{"formula": "AuAgNa₂TeSe", "sg": "Pmm2, No. 25", "xc": "PBEsol", "formation energy referenced to the P4mm phases of Na₂Ag₂TeSe and Na₂Au₂TeSe [meV per atom]": -7.409}